{"compound": "FeCo8Ni3", "space_group": "P-31m, no. 162", "system": "neutral Ni-on-Co antisite (Ni(Co)) (next to 8 Co, 1 Fe and 3 Ni), periodic cell with 36 atoms", "method": "PBEsol", "mean density of states in a window of roughly ±0.4 eV centred on E_F [states/eV per atom]": 1.098, "spin polarisation of the electronic states near the Fermi level [%]": -57.17, "M_tot per cell [μ_B]": 51.43, "maximum local spin moment [μ_B]": 2.479}